Simulation summary

At the harmonic transition-state theory on rev-vdW-DF2 level, the reaction Ru(EtCp)2* → Ru(cyclo[C(CHCH3)CHCHCHCH])(EtCp)* + H* on Ru(0001) precovered with 7.5 NH per nm² (surface cell area 1.59 nm²) (remark: this method missed its lab check on clean surfaces' barriers; may be too fast, as any rise to the separated fragments isn't counted) shows a log10 of the rate constant of the forward reaction in s⁻¹ at 200 °C of 1.9, a log10 of the rate constant of the forward reaction in s⁻¹ at 300 °C of 3.8 and a log10 of the rate constant of the forward reaction in s⁻¹ at 400 °C of 5.1.
According to harmonic transition-state theory on RPBE//rev-vdW-DF2, the reaction Mo(N(CH3)2)2* → Mo(CH3NCH2)(N(CH3)2)* + H* on Mo(111) has a log10 of the rate constant of the forward reaction in s⁻¹ at 200 °C of 8.3, a log10 of the rate constant of the forward reaction in s⁻¹ at 300 °C of 9.1, a log10 of the rate constant of the forward reaction in s⁻¹ at 400 °C of 9.7 and a log10 k_b (s⁻¹ per site, unit coverages) at 300 °C of 7.7.